DFT-PBEsol gives monoclinic ZnMg2O3 (space group Cc) (+1.2% biaxial strain in the (001) plane) a static ε_r of 7.1.
r2SCAN+D3(BJ) gives tetragonal Mg5S4Te (space group I-4m2) a static ε_r of 6.6.
DFT-PBEsol predicts that Ba3Lu4O9 (space group R3) (+2.4% biaxial strain in the (10-10) plane, other dimensions held) has a static ε_r of 30.1.
DFT-PBEsol predicts that In2PbI4 (space group C2/m) has a static ε_r of 17.0.
r2SCAN+D3(BJ) predicts that MgSe (space group P42/mnm) (-0.8% biaxial strain in the (100) plane) has a static ε_r of 6.4.
DFT-PBEsol predicts that trigonal LiKGeF6 (space group P312) has a static ε_r of 5.1.
DFT-r2SCAN predicts that GaAsSSe3 (space group P1) (on the lattice of GaPSSe3) has a static ε_r of 10.0.
DFT-PBEsol predicts that rhombohedral CaMgO2 (space group R-3m) has a static ε_r of 13.7.